Simulation summary

## SnSi6 (R3m), on the lattice of GeSi6
GFN1-xTB (tight binding) results
N(E) within ~0.4 eV of EF: 0.104 states/eV per atom